Simulation summary

Formula	Symmetry	Case	Theory	Remark	Result
tetragonal AuAg2In (100)	I4/mmm, no. 139	6.1 Å thick layer	r²SCAN+SOC	doubtful: it includes the strain energy of another functional's geometry	surface energy 0.95 J/m2
Sc4TiN4	I4/m	-	r²SCAN+SOC	-	density of states within about 0.4 eV of the Fermi level 0.427 states/eV per atom
orthorhombic BaZnSe2 (001)	Pnma, no. 62	7.6 Å thick layer	HSE06	-	calculated band gap 2.63 eV
monoclinic VPdTe4	Cm, no. 8	2D sheet, 1-layer	optB86b-vdW	doubtful	work function 4.75 eV
orthorhombic NbVO4	Cmcm, no. 63	-	SevenNet-0 (machine-learned potential)	-	bulk modulus 70 GPa
Mg4Sc5Al	P4/mmm	-	MACE-MPA-0 (machine-learned potential)	-	shear modulus (Hill average) 32.07 GPa; Young's modulus (Hill average) 80.64 GPa; elastic constant C11 76.41 GPa; elastic constant C12 46.18 GPa; elastic constant C13 46.77 GPa; elastic constant C33 67.45 GPa
cubic BaCd (110)	Pm-3m, no. 221	8.8 Å thick layer	PBEsol	-	density of states within about 0.2 eV of the Fermi level 0.954 states/eV per atom
monoclinic HgGeSe (010)	P2_1/m, no. 11	9.9 Å thick layer	HSE06	doubtful: it includes the strain energy of another functional's geometry	surface energy 0.09 J/m2
tetragonal NpS2 (001)	P4/nmm, no. 129	7.5 Å thick layer	HSE06	-	density of states within about 0.2 eV of the Fermi level 0.330 states/eV per atom; spin polarisation near the Fermi level 59.35 %; largest spin moment on one atom 3.522 μB
tetragonal Fe7Ir	I4/mmm, no. 139	-	PBEsol+DMFT	-	largest lasting moment of a d shell in the paramagnet 2.209 μB; largest instantaneous moment of a d shell 2.572 μB
tetragonal CaRuNiSi2 (100)	I-4m2, no. 119	7.9 Å thick layer	r2SCAN	-	calculated band gap 0.00 eV
monoclinic Sn2PtS4Se2	Cm, no. 8	2D sheet, thickness of 2 layers	rVV10	-	calculated band gap 0.90 eV
orthorhombic TlCdSb (010)	Pnma, no. 62	4.9 Å thick layer	HSE06	doubtful: it includes the strain energy of another functional's geometry	surface energy 0.32 J/m2
CuGaGe	F-43m	(110) surface, 10.2 Å film	HSE06	-	calculated band gap 0.00 eV
tetragonal HfW3N2	P4mm, no. 99	neutral W-site vacancy (site 3 of 3), 24-atom host supercell, chemical potentials taken from the elemental phases	revTPSS	doubtful: it includes the strain energy of another functional's geometry	formation energy 0.74 eV
rhombohedral Zr2Ge3SiN8	R3m, no. 160	Sb-on-Si substitution, substitution level 1/4	HSE06	doubtful: it includes the strain energy of another functional's geometry	substitution energy 3.87 eV
hexagonal LaV6Sn6	P6/mmm, no. 191	-	r2SCAN	without LO-TO splitting	highest zone-center phonon 307 cm-1
V13Mo3	Amm2	neutral Mo vacancy (next to 3 Mo and 11 V), 32-atom cell, Mo-rich	r2SCAN	-	formation energy 3.09 eV
WCo3Al2	P4/mmm	(101) surface, 10.5 Å film	PBEsol	-	density of states within about 0.2 eV of the Fermi level 0.645 states/eV per atom; spin polarisation near the Fermi level 3.45 %; largest spin moment on one atom 0.810 μB
tetragonal Ra2MgF6 (100)	I4/mmm, no. 139	4.1 Å thick layer	HSE06	-	calculated smallest direct gap 7.917 eV
RuIn2	P4/mmm	neutral Ru vacancy, 24-atom cell, In-rich	PBEsol	-	formation energy 0.22 eV
ScInSe2	R3m	(11-20) surface, 5.7 Å film	HISS+SOC	-	calculated smallest direct gap 1.925 eV
tetragonal TiAl3N4	I4/mmm, no. 139	neutral N-site vacancy (next to 5 Al and 1 Ti), 40-atom host supercell, chemical potentials taken from the elemental phases	PET-OMat-S (machine-learned potential)	-	formation energy 4.06 eV
AuCu	I41/amd	(100) surface, 11.3 Å film	rev-vdW-DF2	doubtful	density of states within about 0.2 eV of the Fermi level 0.355 states/eV per atom